Calculated properties

We ran r2SCAN with semicore states on a Zn atom (bonded to 4 O at 1.89 to 2.11 Å) in amorphous Ga-Zn oxide (Ga:Zn = 1:1) (defect-free, quenched sample 2) (remark: such values missed their lab check; a learned potential made the glass) and found that its nuclear quadrupole coupling constant C_Q of ⁶⁷Zn is 19.9 MHz.

We ran transition-state theory on r2SCAN+rVV10 on the reaction Si-F + HBr → Si-Br + HF of one molecule with one Si-F bond in fluorine-doped silicate glass (SiOF) with 7 at% F (Si36F8O68 supercell) (one typical site, r(Si–F) = 1.57 Å, CN of attacked Si = 1 F + 3 O, CN of leaving F = 1 Si) (remark: not checked against measurements; the glass is a bond-switching model; may be several orders of magnitude too high; no tunnelling or back reaction) and found that its log₁₀ k (k in s⁻¹, from the reactant complex, 25 °C) is -22.1 and its log10(r/s⁻¹) for the per-bond rate r at 25 °C and an equilibrium gas pressure of 1 bar is -22.5.

When a Zn atom (neighbours O at 1.85, 1.86 and 1.92 Å; nearest metal Zn at 3.07 Å; 2.48 Å from the defect) at an O vacancy (charge +1; the missing O was bonded to 1 In and 3 Zn; nearest metals Zn at 1.9 Å, Zn at 2.4 Å, In at 2.4 Å, Zn at 2.5 Å and In at 3.3 Å) in amorphous In-Zn-O with In:Zn = 2:1 is calculated with LAK on r2SCAN geometries (remark: a learned potential made the glass; this form is never the stable one in HSE06), the local s spin magnetization inside the PAW sphere is 0.003 electrons, the p-orbital spin population in the atom's PAW sphere is 0.014 electrons and the on-site d spin population (PAW sphere) is 0.013 electrons.

We ran r²SCAN on a Ga atom (bonded to 5 O; to 4 O without the defect; 3.25 Å from the defect) at an O vacancy (charge 0; the missing O was bonded to 1 Ga and 2 Zn; nearest metals Ga at 1.5 Å, Zn at 1.7 Å, Zn at 1.9 Å, Ga at 2.7 Å and Ga at 2.7 Å) in a-InGaZnO4 (cooling rate 270 K/ps) (remark: not checked against measurements; a learned potential made the glass; includes a lasting rearrangement of the glass; with the core hole its sign may differ) and found that its Ga 1s XPS binding energy shift (initial-state approximation) referenced to the mean of all Ga sites in the defect-free film is -0.25 eV and its defect-induced initial-state shift in the Ga 1s binding energy of the same atom is -0.05 eV.

When dichlorobis(cyclopentadienyl)hafnium adsorbed on a full inhibitor layer of (dimethylamino)trimethylsilane (bound by SiMe3(NMe2) + H* → SiC3H9* + C2H7N; 2.8 per nm²) on amorphous SiO2 surface bearing 4.1 OH groups per nm² (1.45 nm² supercell, gas pressure 10 Pa) is calculated with transition-state theory on ωB97M-V//r2SCAN+rVV10 (remark: not checked against measurements; one patch of a glass that a learned potential made; the slab has a lower form; with estimated vibrations), the log10(equilibrium coverage) of the molecularly adsorbed species at 250 °C, as a fraction of sites and with reactions neglected is -7.3.

When one Ag atom on free-standing pristine monolayer 1T-HfSe2 is calculated with rev-vdW-DF2 on r2SCAN+rVV10 geometries (remark: the same calculation in r2SCAN+rVV10 missed its lab check; may not be converged), the saddle-point energy for permeation relative to the free atom is 0.83 eV.

We ran HSE on the (Vac_Si + H_i) complex in zinc-blende Si0.5Ge0.5 in F-43m (ordered alloy, lowest-energy configuration for each charge state) (remark: it may have changed its form; not checked against measurements) and found that its formation enthalpy change of the defect in charge state +1 with uniaxial loading along [110] to -1% strain, preferred orientation, Fermi energy at the valence-band edge is -33 meV.

We ran r²SCAN on Ru_Ga in GaN (lowest formation energy configuration for each q) (remark: the spin is unsure; not checked against measurements) and found that its P_min (q = -1, E_F at VBM), lowest principal value of the elastic dipole tensor P_ij (P > 0 for expansion) is 6.3 eV, its intermediate principal component of the defect elastic dipole in charge state -1, Fermi energy at the valence-band maximum, positive for a defect that expands the host is 7.8 eV and its highest elastic dipole principal value for the defect with charge -1, Fermi level at the top of the valence band (expansion positive) is 11.4 eV.

We ran PBEsol + transition-state theory with r2SCAN vibrations on CaSi in Cmcm (0.2 atomic percent excess silicon) (remark: the same calculation in r2SCAN missed its lab check on diffusion in compounds; a lower path may exist) and found that its activation energy for net-transport (non-tracer) diffusion of Si along the c axis at 300 °C is 1.56 eV, its base-10 logarithm of the net-transport diffusion coefficient of silicon along [001], as distinct from its tracer value, in cm²/s at 100 °C is -22.1, its base-10 logarithm of the net-transport diffusion coefficient of silicon along [001], as distinct from its tracer value, in cm²/s at 300 °C is -15.5 and its base-10 logarithm of the net-transport diffusion coefficient of silicon along [001], as distinct from its tracer value, in cm²/s at 400 °C is -13.4.

When the gas-phase reaction Al(dmap)Cl2 → Al(CH3N(CH2)CH3)Cl2 + CH3CHO (dmap: 1-dimethylamino-2-propoxide) is calculated with transition-state theory on r2SCAN-D4//PBE0-D3(BJ) with Lindemann falloff (remark: the same calculation in ωB97M-V missed its lab check on main-group rates; the saddle lies below the separated products), the log10 of the rate constant in s⁻¹ at 300 °C in 100 Pa of N2 is -8.2.

When a single Mo adatom at a close-packed step of fcc Co(100) is calculated with transition-state theory on RPBE (remark: the same calculation in r2SCAN+rVV10 missed its lab check on barriers; the adatom is metastable, as it's lower once it enters or rearranges the surface), the hop frequency per pathway for crossing the descending step at 25 °C is 6e-07 s⁻¹, the hop frequency per pathway for crossing the descending step at 100 °C is 0.0036 s⁻¹, the hop frequency per pathway for crossing the descending step at 250 °C is 72 s⁻¹ and the hop frequency per pathway for crossing the descending step at 400 °C is 17000 s⁻¹.

We ran optB88-vdW on rev-vdW-DF2 geometries on an ordered monolayer of the carboxylic acid C13H26O2 (R-COOH → RCOO* + H*, R = dodecyl, H* on a surface anion) on pristine m-HfO2(-111) (molecules packed at 2.29 per nm², 1 to a cell) (remark: not checked against measurements) and found that its monolayer formation energy per molecule from the uncoated substrate and the vapor (negative values favorable) is -3.87 eV.